According to r2SCAN, trigonal ordered Ba0.5Sr0.5AuP (P-3m1, trigonal) has a formation energy per atom of -1.05 eV/atom.
At the r²SCAN+rVV10 level, orthorhombic SnNaK2Cl5 (Cmc2_1, orthorhombic) shows a formation energy per atom of -1.84 eV/atom.
At the r2SCAN level, RhGa6 (C2/c) shows a formation energy per atom of -0.19 eV/atom.
According to r2SCAN, monoclinic Ti9MgLi2O20 (Pm, monoclinic) has a formation energy per atom of -3.23 eV/atom.
At the r2SCAN level, tetragonal BiRh4Ba2Sb3 (P-4m2, tetragonal) shows a formation energy per atom of -0.71 eV/atom.
At the r2SCAN level, cubic Ga5Y3S12 (Ia-3d, cubic) shows a formation energy per atom of -1.37 eV/atom.
At the r2SCAN level, orthorhombic InNiSr (Pnma, orthorhombic) shows a formation energy per atom of -0.25 eV/atom.
According to r2SCAN, orthorhombic ScNiSrSe3 (Cmcm, orthorhombic) has a formation energy per atom of -1.62 eV/atom.
According to r²SCAN+rVV10, tetragonal In4MnCdSe8 (P-4, tetragonal) has a formation energy per atom of -0.73 eV/atom.
According to r2SCAN, tetragonal PdIr3Ca2Si4 (P-4m2, tetragonal) has a formation energy per atom of -0.91 eV/atom.
At the r2SCAN level, SrCuF5 (C2/c) shows a formation energy per atom of -2.75 eV/atom.
At the r2SCAN level, monoclinic RbInF4·2H2O (C2/c, monoclinic) shows a formation energy per atom of -2.00 eV/atom.
At the r²SCAN+U level, rhombohedral PdMnBi2O6 (R3, rhombohedral) shows a formation energy per atom of -1.29 eV/atom.
According to r²SCAN+U, RbCu2F4 (C2/c) has a formation energy per atom of -2.01 eV/atom.
At the r²SCAN+rVV10 level, monoclinic C6H4Br2O (P2_1/c, monoclinic) shows a formation energy per atom of -0.12 eV/atom.
According to r2SCAN, monoclinic Cu2FeLa8 (C2/m, monoclinic) has a formation energy per atom of 0.05 eV/atom.
According to r²SCAN+rVV10, orthorhombic AlK3Sb2 (Ibam, orthorhombic) has a formation energy per atom of -0.56 eV/atom.
According to r2SCAN, orthorhombic ordered Hf0.5Zr0.5Al (Amm2, orthorhombic) has a formation energy per atom of -0.48 eV/atom.
At the r2SCAN level, TbCu4Au (F-43m) shows a formation energy per atom of -0.36 eV/atom.
According to r2SCAN, trigonal Bi2Rh4La3Sb2 (P-3m1, trigonal) has a formation energy per atom of -0.82 eV/atom.
According to r2SCAN, orthorhombic GaScCaS4 (Imma, orthorhombic) has a formation energy per atom of -1.70 eV/atom.
At the r2SCAN level, tetragonal InPdTi4 (P4/mmm, tetragonal) shows a formation energy per atom of -0.32 eV/atom.
According to r2SCAN, orthorhombic Co5Fe5V2Y (Imm2, orthorhombic) has a formation energy per atom of -0.04 eV/atom.
According to r2SCAN, tetragonal AlMoNb14 (P4/mmm, tetragonal) has a formation energy per atom of -0.05 eV/atom.